We ran r2SCAN meta-GGA on Ru₂NbSn [I4/mmm, #139] and found that its D(E_F) with spin-orbit interaction is 0.50 per eV per atom.